Computed values

r2SCAN on HSE06 geometries predicts that Ge-site Pd in argutite (germanium oxide) (charge state -1, total spin 1/2, point group close to C2h) has a combined contribution of all germanium atoms to the net spin magnetisation of 0.03 electrons, a combined contribution of all oxygen atoms to the net spin magnetisation of 0.32 electrons and a combined contribution of all palladium atoms to the net spin magnetisation of 0.66 electrons.

hybrid DFT (HSE06) gives Si-site Ge adjacent to Na at an interstitial site in low quartz (silicon dioxide) (defect charge 0, electron spin 1/2, point symmetry ~C1) (remark: this charge is never the stable one) a combined contribution of all germanium atoms to the net spin magnetisation of 0.51 electrons, a combined contribution of all sodium atoms to the net spin magnetisation of 0.00 electrons, a combined contribution of all oxygen atoms to the net spin magnetisation of 0.48 electrons and a combined contribution of all silicon atoms to the net spin magnetisation of 0.01 electrons.

PBEsol on HSE06 geometries predicts that Si-site Y in zincblende SiGe (F-43m) (ordered alloy, q = 0, S = 1/2, near-Cs symmetry) (remark: sensitive to the k-mesh) has a combined contribution of all germanium atoms to the net spin magnetisation of 0.56 electrons, a combined contribution of all silicon atoms to the net spin magnetisation of 0.38 electrons and a combined contribution of all yttrium atoms to the net spin magnetisation of 0.06 electrons.

r2SCAN on HSE06 geometries gives In-site Ge adjacent to In-site Mg in c-indium sesquioxide (q = +1, S = 1/2, 6-fold and 6-fold coordinated In sites with mean O–In distances of 2.18 and 2.19 Å, approximate C1 symmetry) (remark: a lower, rearranged state exists) a combined contribution of all germanium atoms to the net spin magnetisation of 0.00 electrons, a combined contribution of all indium atoms to the net spin magnetisation of -0.02 electrons, a combined contribution of all magnesium atoms to the net spin magnetisation of -0.01 electrons and a combined contribution of all oxygen atoms to the net spin magnetisation of 1.03 electrons.

PBEsol on HSE06 geometries predicts that a substitutional W atom in diamond-cubic germanium (Fd-3m) (at the measured lattice, charge -1, spin 1/2, about D2d symmetry) has a combined contribution of all germanium atoms to the net spin magnetisation of 0.25 electrons and a combined contribution of all tungsten atoms to the net spin magnetisation of 0.75 electrons.

hybrid DFT (HSE06) predicts that La-site Ge adjacent to a native O interstitial in A-lanthanum(III) oxide (defect charge +2, electron spin 1/2, point symmetry ~C1) has a combined contribution of all germanium atoms to the net spin magnetisation of 0.00 electrons, a combined contribution of all lanthanum atoms to the net spin magnetisation of 0.00 electrons and a combined contribution of all oxygen atoms to the net spin magnetisation of 1.00 electrons.